First-principles data

DFT (PBEsol) run on (101)-oriented alpha-cristobalite SiO2 with 4.9 Q3 Si-OH surface sites per nm², band of the O-H stretch of weakly hydrogen-bonded OH bonded to Al and Si (one mode per cell) at the reacting site before the step Al-O-H* + Hf(NMe2)4 → Al-O-Hf(NMe2)3* + HNMe2 (earlier: AlMe3 monomer binds at O-H and loses Me as CH4, then H2O replaces the grafted group's Me with OH, releasing CH4 (twice)), simulation cell of 1.6 nm² (remark: not checked against measurements; rough, from few k-points) finished: in-plane IR intensity per cell (x + y) = 810 km/mol
r2SCAN meta-GGA run on Pt [Fm-3m], cleavage on the (311) plane, with a stepped cut in a cell of 2.79 × 9.24 Å (remark: not checked against measurements; a lower, probably false magnetic state was set aside) finished: Griffith work of fracture after relaxation (both fracture surfaces together, lowest-energy structure identified by r2SCAN) = 3.90 J m-2
RPBE//r2SCAN+rVV10 run on Si(111) whose top-layer Si atoms each carry one H, etch step Br2(g) → Br (on a further H) + Br (on a further Si), with the surface's Si-Si and Si-H parted, which frees HBr, with the surface's Si-H formed (the first reaction of Br2 near the Si-Si back bond of (*Si)2SiBr2; once the site has reacted with 1 HBr), cell area 1.15 nm² (remark: not checked against measurements) finished: adsorption energy before reaction (negative if bound) = 0.06 eV, product energy with respect to the separated reactants = 0.47 eV
r2SCAN+rVV10//rev-vdW-DF2 run on the reaction SiHCl3* → SiHCl2* + Cl* on Ru/Si-terminated CsCl-type RuSi(110) precovered with 14.4 Si per nm², 0.97 nm² cell (remark: the same calculation in rev-vdW-DF2 missed its lab check on clean surfaces' barriers; the surface itself rearranges; it binds differently on the clean surface; the clean surface's value is doubtful) finished: ΔE_a,app (covered − clean), with gas-phase reference states = 0.36 eV
r2SCAN+rVV10 run on Zn/Ge co-doped rocksalt GaN with 25% Zn and 25% Ge on the cation sites, fully relaxed, single Ga24Zn12Ge12N48 SQS (remark: this method missed its lab check) finished: ΔE vs. wurtzite (B4) = 765.4 meV per formula unit
HSE06 ΔSCF on r2SCAN geometries run on hexagonal La2O3 [P-3m1], Zr on La's site next to interstitial O, charge -1, atom: O with 1 Zr at 2.05 Å and 3 La at 2.49 to 2.57 Å, 2.0 Å from the defect (remark: such values missed their lab check) finished: ΔE_B(O 1s) relative to the same site in the perfect lattice = 0.37 eV, O 1s binding energy minus its site-averaged value in the defect-free lattice = 0.50 eV
RPBE//r2SCAN+rVV10 run on β-Si3N4(0001) (NH2: 6.0 nm⁻², NH: 6.0 nm⁻²), etch step (*N)2(*NH)Si(SH) + HF(g) + H2O(g) → (*N)2SiF(SH) + *NH2 + H2O(g) (HF breaking the Si-N back bond (to *NH), with H2O as the proton's relay), in-plane cell area of 1.50 nm² (remark: not checked against measurements; other bonds change too) finished: ΔE_r for the most favorable site identified (isolated reactants → isolated products) = 1.69 eV
LAK ΔSCF on r2SCAN geometries run on a-InGaZnO (In:Ga:Zn = 10:1:1), O atom (neighbours In at 2.11 Å (which has 5 O), In at 2.15 Å (6 O), In at 2.23 Å (4 O), In at 2.38 Å (6 O); 1.89 Å from the defect) at an O vacancy (charge 0; the missing O was bonded to 3 In; nearest metals In at 2.1 Å, In at 2.2 Å, In at 2.8 Å, In at 3.6 Å and In at 3.6 Å) (remark: not checked against measurements; a learned potential made the glass; it may ionize in a larger cell; includes a lasting rearrangement of the glass) finished: ΔBE(O 1s) relative to the O mean in the defect-free film = 0.01 eV
HSE06 hybrid DFT run on wurtzite ZnO [P63mc], Te on O's site, net spin 0 μB at charge +6 and 1 μB at charge +5 (remark: the same atoms are lower as another defect; it has rearranged away from the named sites; one charge is never the lowest (negative U); an unsure charge correction; from an extrapolated curve; such values missed their lab check) finished: structural relaxation energy of the q = +5 state from the atomic positions of the q = +6 state = 2.31 eV
RPBE//rev-vdW-DF2 run on reaction Si2Cl6* → SiCl2SiCl3* + Cl* on Si-terminated CoSi2(111) precovered with 2.7 Me-amd per nm², 1.49 nm² cell, Me-amd: N,N'-dimethylacetamidinate (remark: the layer has a lower arrangement that the search missed; the barrier may be too low, as DFT didn't follow the whole path; the reactant is unbound in this method, so this means little) finished: activation energy from the adsorbed reactant = 0.39 eV
ωB97M-V/SMD//B3LYP-D4 run on the aqueous cleavage of the Si-N bond of Si(OH)F2-NHSiH3 (a cluster model of silicon nitride) by H2PO4⁻, 3 further explicit waters, etchant at 1 mol/L, associative path (remark: this method missed its lab check) finished: Gibbs free energy of the reactant complex relative to the separated reactants at 25 °C = 3.7 kJ/mol, Gibbs free energy of the first transition state (Si-O bond formation) relative to the separated reactants at 25 °C = 10.5 kJ/mol, Gibbs free energy of the first intermediate (adduct) relative to the separated reactants at 25 °C = -0.3 kJ/mol, ΔG(separated reactants → TS2) at 25 °C (H transfer) = 21.6 kJ/mol, relative free energy at 25 °C of the adduct formed as the second intermediate, with the sum of the isolated reactants set to zero = -5.1 kJ/mol, Gibbs free energy of TS3 (Si-N bond cleavage) relative to the separated reactants at 25 °C = 9.5 kJ/mol
optB88-vdW on rev-vdW-DF2 geometries run on clean Ir(111) single-crystal surface, ordered monolayer of the phosphonic acid C18H39O3P (R-PO(OH)2 → RPO3H* + ½ H2, R = octadecyl), packing density 3.93 molecules/nm², 1 per supercell (remark: not checked against measurements; a thicker slab probably binds a little more strongly) finished: ΔE_rxn per molecule (vs uncoated surface + gas, negative if favourable) = -3.47 eV
PBEsol on r2SCAN geometries run on Re [P6_3/mmc], In diffusion by exchange with a vacancy, Re-site substitutional–vacancy pair, vacancy also on the Re site (remark: not checked against measurements) finished: E_m in the (001) plane = 1.95 eV, upper bound on the migration barrier for three-dimensional diffusion = 2.05 eV, energy of the highest solute–vacancy exchange transition state above the lowest-energy solute–vacancy pair = 1.10 eV, solute–vacancy binding enthalpy at 0 K (positive when the pair is bound) = 0.49 eV
r2SCAN with HSE06 band edges run on tetragonal TiPbO3, Ca incorporated on the Ti sublattice (remark: the host's gap is unsure; the carriers probably lie mostly on the host's atoms) finished: (-2/0) defect level above the top of the valence band = 0.30 eV, (-2/0) defect level below the bottom of the conduction band = 2.75 eV
r2SCAN meta-GGA run on amorphous Ga-Zn mixed oxide with a molar Ga-to-Zn ratio of 5:1, Zn atom (bonded to 4 O; to 5 O without the defect; 3.60 Å from the defect) at an O vacancy with one H 2.0 Å away (charge -1; as H on metal; the missing O was bonded to 3 Ga; the metals nearest to the vacant site are Ga at 1.2 Å, Ga at 1.5 Å, Ga at 2.9 Å, Ga at 3.3 Å and Ga at 3.5 Å) (remark: such values missed their lab check; a learned potential made the glass; metals trap two of the electrons; includes a lasting rearrangement of the glass) finished: C_Q(⁶⁷Zn) = 24.8 MHz, quadrupolar asymmetry parameter η_Q = 0.58
HISS run on an O vacancy with added S near the interface of amorphous Al2O3 on amorphous In3GaZn2O8, 0.4 Å into the amorphous Al2O3 from interface 1 (remark: one site in one model; shallow levels aren't counted; the passivant doesn't stay bonded at the defect; a more oxidized form may be more stable; its depth differs with its charge) finished: equilibrium trap charge state with E_F at E_v of a-In3GaZn2O8 = 6 e
HSE06 hybrid DFT run on rutile SnO2 [P4_2/mnm], native O interstitial, spin state with total moment 1 μB for defect charge +1 and 0 μB for defect charge 0 (remark: the carrier changes its orbital on the way; from an extrapolated curve; such barriers missed their lab check, and real ones can be far lower) finished: height of the crossing point above the initial-state minimum in the configuration coordinate diagram, hole capture at q = 0 = 0.06 eV
LAK on r2SCAN geometries run on a-InGaZnO (In:Ga:Zn = 1:1:2), In atom (bonded to 5 O; to 6 O without the defect; 2.41 Å from the defect) at an O vacancy (charge +2; the missing O was bonded to 4 In; nearest metals In at 2.3 Å, In at 2.4 Å, In at 2.4 Å, Zn at 2.8 Å and In at 3.3 Å) (remark: such values missed their lab check, which had only other elements; a learned potential made the glass; includes a lasting rearrangement of the glass) finished: ¹¹⁵In NMR quadrupolar coupling parameter C_Q = -212 MHz
DFT (PBEsol) run on aminated monoclinic HfO2(001) with 3.8 bridging NH2 and 3.8 bridging OH per nm², band of the rock of NH2 bonded to two Hf (2 modes per cell) at the reacting site after the step N-H* + HfCl4 → N-HfCl3* + HCl, simulation cell of 1.1 nm² (remark: such values missed their lab check in r2SCAN+rVV10; the product may have lower forms; less sure, as it couples to atoms that were held) finished: intensity-weighted ⟨ν̃_harm⟩ = 561 1/cm
r2SCAN+rVV10 run on OH-terminated bixbyite In2O3(111) with a bridging OH density of 3.4 nm⁻², N atom (in C8H24N4Ta; bonded to 2 C and Ta) of the adsorbed product of the step O-H* + Ta(NMe2)5 → O-Ta(NMe2)4* + HNMe2, adsorbate coverage of 0.56 per nm² (remark: the product may have lower forms) finished: N-C bond distance = 1.45 Å, N-Ta bond distance = 1.97 Å, z − z(top heavy atom of the adsorbate-free surface) = 3.1 Å
DFT (PBEsol) run on CoSi in the amorphous state, melt-quench structure, spins initialised parallel (remark: a learned potential made the glass) finished: mean local moment magnitude = 0.01 μB, largest per-atom magnetic moment in magnitude = 0.15 μB
ωB97M-V/SMD//B3LYP-D4 run on aqueous Si-N bond scission in Si(NH2)3-NHSiF3 (a cluster representing silicon nitride) by HF in the presence of H3O⁺, 3 extra explicit H2O, [preassociated etchant] = 1 M, associative mechanism (remark: this method missed its lab check; in ωB97M-V/SMD it lies below a neighboring minimum, so is no barrier from that side) finished: relative Gibbs energy of TS2 (2 H transfers, 25 °C, separated reactants = 0) = -67.5 kJ/mol
TASK run on near-interface hydrogen interstitial in SiO2/Si(001) model 3, z = 1.3 Å into a-SiO2 (z = 0 at interface 1), nearest bonded atoms 1 Si at q = +1 and 1 Si at q = -1 (remark: one site in one model; one charge is only metastable; its rebonding leaves an atom further out short of a bond; the H stays a proton, with its electrons on the stack's own atoms; the same calculation in HSE06 missed its lab check) finished: energy of the +1/0 charge transition level above the valence-band maximum of silicon = 1.35 eV
PBEsol on HSE06 geometries run on tetragonal TiSrO3 [I4/mcm], vanadium incorporated on the Ti sublattice, charge -1, spin 1, about C1 symmetry, nucleus: Ti with 6 O at 1.84 to 2.04 Å, 3.85 Å from the atom with the most spin (remark: not checked against measurements; some of the distortion may be the host's own) finished: quadrupole coupling constant eQV_zz/h for titanium-47 = -10.0 MHz